We ran r²SCAN on the (001) surface of W3MnB4 (Pmm2) and found that its surface energy is 2.59 J/m2.